Simulation summary

Co2C (dicobalt carbide) in Pnnm
functional: r²SCAN
phonon free energy Fph(50 K): 65 meV/atom
phonon free energy Fph(100 K): 64 meV/atom
phonon free energy Fph(200 K): 55 meV/atom
phonon free energy Fph(298 K): 39 meV/atom
phonon free energy Fph(600 K): -48 meV/atom
phonon free energy Fph(1000 K): -218 meV/atom

ordered Hf0.875Zr0.125O2 in P1
functional: r²SCAN
phonon free energy Fph(50 K): 68 meV/atom
phonon free energy Fph(100 K): 67 meV/atom
phonon free energy Fph(200 K): 59 meV/atom
phonon free energy Fph(298 K): 43 meV/atom
phonon free energy Fph(600 K): -40 meV/atom
phonon free energy Fph(1000 K): -206 meV/atom

AlOCl (aluminium oxychloride) in Pca21
functional: r2SCAN+rVV10
phonon free energy Fph(50 K): 70 meV/atom
phonon free energy Fph(100 K): 68 meV/atom
phonon free energy Fph(200 K): 56 meV/atom
phonon free energy Fph(298 K): 37 meV/atom
phonon free energy Fph(600 K): -56 meV/atom
phonon free energy Fph(1000 K): -234 meV/atom

MgTe (magnesium telluride) in R3m
functional: r2SCAN+rVV10
phonon free energy Fph(50 K): 28 meV/atom
phonon free energy Fph(100 K): 22 meV/atom
phonon free energy Fph(200 K): -1 meV/atom
phonon free energy Fph(298 K): -36 meV/atom
phonon free energy Fph(600 K): -184 meV/atom
phonon free energy Fph(1000 K): -441 meV/atom

Heusler AlNbNi2
functional: r²SCAN
phonon free energy Fph(50 K): 32 meV/atom
phonon free energy Fph(100 K): 28 meV/atom
phonon free energy Fph(200 K): 9 meV/atom
phonon free energy Fph(298 K): -21 meV/atom
phonon free energy Fph(600 K): -155 meV/atom
phonon free energy Fph(1000 K): -392 meV/atom

Ca3Zn3Te2O12 in Ia-3d
functional: r²SCAN
phonon free energy Fph(50 K): 67 meV/atom
phonon free energy Fph(100 K): 65 meV/atom
phonon free energy Fph(200 K): 57 meV/atom
phonon free energy Fph(298 K): 41 meV/atom
phonon free energy Fph(600 K): -44 meV/atom
phonon free energy Fph(1000 K): -212 meV/atom

TaMoN in P4/nmm
functional: r²SCAN
phonon free energy Fph(50 K): 57 meV/atom
phonon free energy Fph(100 K): 55 meV/atom
phonon free energy Fph(200 K): 44 meV/atom
phonon free energy Fph(298 K): 25 meV/atom
phonon free energy Fph(600 K): -71 meV/atom
phonon free energy Fph(1000 K): -256 meV/atom

TiCr3Mg2S8 in R-3m
functional: r²SCAN
phonon free energy Fph(50 K): 46 meV/atom
phonon free energy Fph(100 K): 44 meV/atom
phonon free energy Fph(200 K): 33 meV/atom
phonon free energy Fph(298 K): 12 meV/atom
phonon free energy Fph(600 K): -92 meV/atom
phonon free energy Fph(1000 K): -289 meV/atom